3-atom Sb cluster on single-layer hexagonal BN, non-reacted adsorption configuration | PBEsol (remark: the same calculation in r2SCAN+rVV10 missed its lab check) | energy of the heaped or upright form less the flat-lying form 0.06 eV
InGaZnO4 in a low-density amorphous state at 5.53 g/cm³, O atom (bonded to 3 In and 1 Ga; 3.61 Å from the defect) at an O vacancy holding one H (charge -1; as H on metal; the missing O was bonded to 4 In; nearest metals In at 1.9 Å, In at 2.0 Å, In at 2.5 Å, In at 2.7 Å and Ga at 3.6 Å) | LAK on r2SCAN geometries (remark: such values missed their lab check; a learned potential made the glass; metals trap two of the electrons, and in HSE06 such forms are almost never as stable as charge +1; includes a lasting rearrangement of the glass) | ¹⁷O quadrupolar coupling constant C_Q 2.79 MHz
pristine W(110), reaction Mo(C6H6)2 → C12H11Mo* + H* (by C-H scission) at a full inhibitor layer of acetylacetone (enol) (bound by Hacac → C5H7O2* + ½ H2; 2.7 per nm²), less one molecule per cell,, 1.48 nm² supercell, gas pressure 10 Pa | transition-state theory on optB88-vdW//r2SCAN+rVV10 (remark: not checked against measurements; a spectator ligand has slipped on or left its metal; other bonds change too; with estimated vibrations) | E_a(from adsorbed state, 250 °C) in the Arrhenius rate law 0.13 eV | log10 of the rate constant from the adsorbed state in s⁻¹ at 250 °C 11.8 | decadic logarithm of the reverse reaction rate constant, k in s⁻¹, at 250 °C 5.8
one Ta atom on free-standing pristine monolayer 1T-HfS2, where it lands, in a periodic sheet of 48 atoms | r2SCAN+rVV10 | highest occupied eigenvalue aligned to the electrostatic vacuum potential on the atom's side -5.28 eV | lowest unoccupied level relative to vacuum on the atom side -4.96 eV
amorphous In-Ga-Zn-O (In:Ga:Zn = 5:1:3), In atom (with a share of the trapped electrons; neighbours O at 2.15, 2.17, 2.19 and 2.36 Å; nearest metal In at 3.11 Å; 3.06 Å from the defect) at interstitial H (charge -1; as a hydroxyl; nearest metals Zn at 2.4 Å, In at 2.6 Å, In at 2.7 Å, In at 2.7 Å and In at 2.8 Å) | r2SCAN (remark: a learned potential made the glass; it may ionize in a larger cell; metals trap two of the electrons, and in HSE06 such forms are almost never as stable as charge +1) | increase in s-electron count within the atomic sphere relative to the same atom without the defect 0.10
bare Cu(111), reaction Hf(NO3)4 → HfN4O12* (with its ring open) at a full inhibitor layer of acetylacetone (enol) (bound by Hacac → C5H7O2* + ½ H2; 2.7 per nm²), 1.48 nm² cell, gas at 10 Pa | transition-state theory on r2SCAN+rVV10 (remark: not checked against measurements; the inhibitors move aside, over an unknown barrier; with estimated vibrations) | E_a(from adsorbed state, 250 °C) in the Arrhenius rate law 0.15 eV | log10 of the prefactor of the reaction from the adsorbed state in s⁻¹ at 250 °C 13.1 | log10 of the rate constant from the adsorbed state in s⁻¹ at 250 °C 11.7 | decadic logarithm of the reverse reaction rate constant, k in s⁻¹, at 250 °C -3.9 | log10 γ (γ = reaction probability per collision) at 250 °C 0.0
Si0.5Ge0.5(100)-(2×1), with one H on each dimer atom, etch step (*Ge)2(*SiH)GeH + H(g) → (*Ge)2GeH2 + *SiH• (H• breaking the Ge-Si dimer bond, from the Ge side), 1.22 nm² cell | r2SCAN+rVV10 (remark: one random arrangement of the alloy) | bond length of the newly formed Ge–H bond in the product state 1.54 Å
amorphous In-Ga-Zn-O (In:Ga:Zn = 2:1:1), O atom (bonded to 2 In, 1 Ga and 1 Zn at 1.85 to 2.17 Å), no defects, quench #1 | LAK on r2SCAN geometries (remark: such values missed their lab check; a learned potential made the glass; the sign means little, as η is near 1) | ¹⁷O quadrupolar coupling constant C_Q -1.95 MHz